lanthanum orthoborate (#9) was studied in HSE06 hybrid DFT, where its calculated least direct gap equals 6.17 eV and its calculated band gap with spin-orbit coupling equals 6.17 eV. Within r²SCAN+U, V₂WO₈ (#19) (temperature: 150) is found to have a lattice thermal conductivity along c at 150 K by the Boltzmann equation in r2SCAN+U of 1.41 W/(m K).